DFT results

With HSE06 hybrid DFT, we obtain for the Zn_Al–Ge_Al center in wurtzite AlN (charge -1, spin 1/2, about C1 symmetry, nucleus: Zn with 4 N at 2.01 to 2.06 Å, part of the defect, 3.24 Å from the atom with the most spin) (remark: this charge is never the stable one; the isotropic part lacks core polarization) a smallest-magnitude principal value of the ⁶⁷Zn hyperfine tensor of 0.12 MHz, a ⁶⁷Zn principal hyperfine coupling constant (intermediate in magnitude) of 0.18 MHz and a ⁶⁷Zn HFC tensor eigenvalue of greatest magnitude of 0.34 MHz.